Computed values

RuPSe (space group P2₁/c, #14) was studied in DFT-r2SCAN, where its shortest distance from P to its first shell of neighbours equals 2.393 Å and its longest distance from P to its first shell of neighbours equals 2.403 Å.
Within DFT-PBEsol, VNa₂KO₄ (space group I4̄2m, #121) (at 2.5 GPa) is found to have a volume of 14.2 Å³ per atom.
AgHf₃ (space group P4/mmm, #123) was studied in PET-OMat-S (machine-learned potential), where its bulk modulus equals 110 GPa.
GaFe₅ (space group Cmmm, #65) was studied in DFT-HSE06 (remark: without LO-TO splitting), where its highest zone-center phonon equals 293 cm⁻¹.
Na₂LiRbSeS (space group Imm2, #44) was studied in DFT-r2SCAN, where its density equals 2.590 g/cm³, its mean distance to the nearest neighbour equals 2.704 Å, its lattice constant a equals 6.705 Å, its lattice constant b equals 6.730 Å, its lattice constant c equals 14.18 Å and its mean distance from the Li site to its 9 nearest neighbours equals 3.541 Å.
Within DFT-PBEsol, CaGe₂Si₂ (space group P6₃/mmc, #194) is found to have a volume of 19.9 Å³ per atom.
Within PET-OMat-S (machine-learned potential), Ca₄TeSI₂ (space group P2/m, #10) (on the lattice of Ba4TeSI2) is found to have a lowest optical phonon at the zone centre (negative if imaginary) of -63.98 cm⁻¹.
Within DFT-r2SCAN, CaHgF4 (space group P4/nmm) (2 + 2 superlattice) is found to have a volume of 13.9 Å³ per atom.
Within BEEF-vdW, AlGa₄In₂N₇ (space group Imm2, #44) is found to have a hole mass (harmonic mean over directions) of 0.432 m_e.
Within PET-OMAD-S (machine-learned potential), SnZnMg (space group P6₃/mmc, #194) (remark: without LO-TO splitting) is found to have a highest zone-center phonon of 274 cm⁻¹.
Within PET-OMat-S (machine-learned potential), TaTi3C2N2 (space group P-6m2) is found to have a shear modulus (Hill average) of 120.0 GPa, a Young's modulus (Hill average) of 309.3 GPa, an elastic constant C11 of 468.0 GPa, an elastic constant C12 of 155.1 GPa, an elastic constant C13 of 120.6 GPa and an elastic constant C33 of 471.4 GPa.
Cd4HgS4Te (space group Imm2) (-2% biaxial strain in the (001) plane) was studied in DFT-r2SCAN, where its volume equals 27.0 Å³ per atom.
Within DFT (LDA), WHfNa₂O₆ (space group R3̄, #148) is found to have a volume of 11.6 Å³ per atom.
3R-MoSe2 (space group R3m) (+0.5% uniaxial strain along [1-100]) was studied in r2SCAN+D3(BJ), where its lowest optical phonon at the zone centre (negative if imaginary) equals 170.6 cm⁻¹.
Within DFT-r2SCAN, orthorhombic SiS₂ (space group Ibam, #72) (-1.5% uniaxial strain along [100]) is found to have a calculated smallest direct gap of 3.733 eV.
Within MACE-MPA-0 (machine-learned potential), Al₂RhFe (space group P4/mmm, #123) is found to have a bulk modulus of 195 GPa.